At the DFT (r2SCAN) level, Zn2Cu4Sc3 (#12) (remark: metallic, and in good metals electrons carry most of the heat) shows a B/G ratio of 3.51, a longitudinal wave speed cL of 4.65 km/s, a vt of 2.11 km/s, a mean sound velocity vm of 2.38 km/s, a characteristic Debye temperature Θ of 282 K and an amorphous limit of the lattice thermal conductivity of 0.78 W/mK.
According to DFT (r2SCAN), AlPdHo (#62) has a resistivity × MFP, worst axis of 26.8 ×10⁻¹⁶ Ω m².
According to DFT (r2SCAN), Al4Ag3Sr2Si (#115) has a volume of 21.5 Å3/atom.
According to r²SCAN+U, PuMgTlCl6 (#163) has a number of electrons in occupied 6s states per Tl atom of 2.0, a normalized first moment of the occupied Tl 6s projected density of states about the VBM of -3.69 eV, a number of electrons in occupied 6p states per Tl atom of 0.6, a number of electrons in occupied 6d states per Pu atom of 1.7, a number of electrons in occupied 5f states per Pu atom of 5.2 and a normalized first moment of the occupied Pu 5f projected density of states about the VBM of -0.56 eV.
According to DFT (r2SCAN), ZrPdCuAl (P-6m2) has a volume-normalized absorption cross section of a small nanosphere in water (400–700 nm) of 13 μm²/μm³ and a volume-normalized absorption cross section of a small nanosphere in water (700–1350 nm) of 7.5 μm²/μm³.
According to DFT (r2SCAN), Ni5Si3 (#193) has a plasma frequency of 3.59 eV, a Fermi-surface rms average of vF of 3.84 ×10⁵ m/s, a ρ0λ product of 16.7 ×10⁻¹⁶ Ω m², a minimum plasma frequency of 3.13 eV, an ωp,max of 4.36 eV and a product of resistivity and electron mean free path along the most favourable axis of 11.3 ×10⁻¹⁶ Ω m².
At the r²SCAN+rVV10 level, UPb2K2S6 (#12) shows a principal EFG component Vzz at the U site of 8.64 ×10²¹ V/m² and a quadrupole asymmetry parameter for uranium of 0.27.
According to r²SCAN+U, Co3CrP4O16 (#6) has a number of electrons in occupied 3d states per Co atom of 6.8, a normalized first moment of the occupied Co 3d projected density of states about the VBM of -5.24 eV, a number of electrons in occupied 3d states per Cr atom of 4.0, a normalized first moment of the occupied Cr 3d projected density of states about the VBM of -2.16 eV, a number of electrons in occupied 3p states per P atom of 1.0 and a normalized first moment of the occupied P 3p projected density of states about the VBM of -5.74 eV.
According to DFT (r2SCAN), CoTi5As2 (#140) has an exchange constant A of 1.3 pJ/m.
At the r²SCAN+rVV10 shifted to the HSE06 gap level, Ba4AsPBr2 (#10) shows a long-wavelength index of refraction of 2.34, a high-frequency dielectric constant ε∞ of 5.49, a refractive index at 589 nm of 2.70, a long-wavelength Δn of 0.024, a birefringence at a wavelength of 589 nm of 0.039 and a direct absorption edge (α = 1 μm⁻¹) of 1.81 eV.
At the r²SCAN+rVV10 level, CeSrRb2S4 (#10) shows a mean Bader charge on rubidium atoms of 0.80 e, a mean Bader charge on strontium atoms of 1.52 e, a mean Bader charge on cerium atoms of 1.98 e and a mean Bader charge on sulfur atoms of -1.27 e.
At the DFT (r2SCAN) level, Ta3Ti4Al3Ca10Si10O50 (#2) shows an electron effective mass of 2.30 m0.
At the DFT (r2SCAN) level, GaCa2SrO (#123) shows a principal EFG component Vzz at the Sr site of -2.71 ×10²¹ V/m², a quadrupole asymmetry parameter for strontium of 0.00, an absolute value of the nuclear quadrupole coupling constant of strontium of 20.0 MHz, a highest ν_NQR(Sr) of 3.34 MHz, a principal EFG component Vzz at the Ca site of -4.58 ×10²¹ V/m² and a quadrupole asymmetry parameter for calcium of 0.17.
According to r²SCAN+rVV10, C6H4Cl2O2S (#14) has a number of electrons in occupied 2p states per C atom of 2.5, a normalized first moment of the occupied C 2p projected density of states about the VBM of -5.86 eV, a number of electrons in occupied 1s states per H atom of 0.7, a normalized first moment of the occupied H 1s projected density of states about the VBM of -6.03 eV, a number of electrons in occupied 2p states per O atom of 4.3 and a normalized first moment of the occupied O 2p projected density of states about the VBM of -5.30 eV.
According to DFT (r2SCAN), Ga2Au2Cu5 (#2) has a plasma frequency of 5.36 eV, a Fermi-surface rms average of vF of 7.89 ×10⁵ m/s, a ρ0λ product of 14.5 ×10⁻¹⁶ Ω m², a minimum plasma frequency of 4.73 eV, an ωp,max of 6.14 eV and a product of resistivity and electron mean free path along the most favourable axis of 11.2 ×10⁻¹⁶ Ω m².
At the DFT (r2SCAN) level, Zr2CSe (#160) shows a principal EFG component Vzz at the C site of 0.20 ×10²¹ V/m², a quadrupole asymmetry parameter for carbon of 0.00, a principal EFG component Vzz at the Se site of 6.19 ×10²¹ V/m² and a quadrupole asymmetry parameter for selenium of 0.00.
At the DFT (r2SCAN) level, AuScSi (#62) shows a D(EF) with spin-orbit interaction of 0.18 per eV per atom.
At the DFT (r2SCAN) level, KAgZrS3 (P21/m) shows a b-axis hole effective mass of 0.50 m0 and a mh* along [101] of 1.6 m0.
According to r²SCAN+rVV10, NpIClF (#160) has an electron eff. mass (ab plane) of 35 m0.
According to r²SCAN+rVV10, C16H20Co3N14O12 (#2) has a volume of 9.7 Å3/atom.
At the DFT (r2SCAN) level, orthorhombic ditungsten carbide shows a computed electronic band gap of 0.00 eV. As measured, it has a band gap of 0 eV (orthorhombic, metallic, no gap).
At the r²SCAN+rVV10 level, C16H6O8Zn2 (#15) shows a computed minimum direct band gap of 3.26 eV.
According to DFT (r2SCAN), BaMg6Ag2 (P4/mmm) has a volume of 24.9 Å3/atom.
At the r²SCAN+rVV10 level, CuCaTl2Cl6 (#123) shows a net magnetization of 0.00 Bohr magnetons per atom.